Simulation summary

With HSE06, we obtain for SnZn2Ca in Fm-3m, No. 225 a B_0 of 43 GPa.
With MACE-MPA-0 (machine-learned potential), we obtain for Rh2MgB2 in I4/mmm, No. 139 a B_0 of 153 GPa.
Calculations on RhRuZrAg in F-43m, No. 216 with HSEsol yield a B_0 of 196 GPa.
With PET-OMat-S (machine-learned potential), we obtain for PtRuSc2 in P4/mmm, No. 123 a B_0 of 138 GPa.
With SevenNet-l3i5 (machine-learned potential), we obtain for Ga2MgCa in Fm-3m, No. 225 a B_0 of 51 GPa.
With HSE06, we obtain for SnAlIr4Sr4Si2 in I4mm, No. 107 a B_0 of 38 GPa.
Calculations on Ga2IrRu in P4/mmm, No. 123 with r2SCAN yield a B_0 of 238 GPa.
With PBEsol, we obtain for Co2RuW in I-4m2, No. 119 a B_0 of 292 GPa.
Calculations on Ge5HfN8 in R-3m, No. 166 with PBEsol yield a B_0 of 214 GPa.
Calculations on Zn2PdY3 in P4/mmm, No. 123 with PET-OMat-S (machine-learned potential) yield a B_0 of 66 GPa.
Calculations on Zn2MgBeTe4 in P-42m, No. 111 with PBEsol+U+D3(BJ)-ATM yield a B_0 of 52 GPa.
With r2SCAN, we obtain for stannite CdCu2SiTe4 in I-42m, No. 121 a B_0 of 61 GPa.
Calculations on Zn2AgPd in Fm-3m, No. 225 with HISS yield a B_0 of 122 GPa.
Calculations on PbTe3 in P4/mmm with PET-OMAD-S (machine-learned potential) yield a B_0 of 47 GPa.
Calculations on CuNiZrSi2 in I-4m2, No. 119 with HSE06 yield a B_0 of 170 GPa.
With PBEsol, we obtain for TaCsOBr3Cl in P1, No. 1 a B_0 of 13 GPa.
With r2SCAN, we obtain for WLaO4 in Cmmm, No. 65 a B_0 of 174 GPa.
With PBEsol, we obtain for ordered Mg0.25Cd0.25Hg0.5Se in P3m1, No. 156 a B_0 of 50 GPa.
With PBEsol, we obtain for WIr2Cu in I4/mmm a B_0 of 326 GPa.
Calculations on Al5CoNbTi in P4/mmm, No. 123 with PBEsol yield a B_0 of 134 GPa.
With PBEsol, we obtain for PtCu2Sn2 in P-6m2 a B_0 of 119 GPa.
Calculations on PtTa2Ti in Ama2, No. 40 with PBEsol yield a B_0 of 224 GPa.
With HSE12s, we obtain for AuWZr2 in Fm-3m, No. 225 a B_0 of 164 GPa.
With PBEsol, we obtain for SnCu2Sr in R-3m, No. 166 a B_0 of 55 GPa.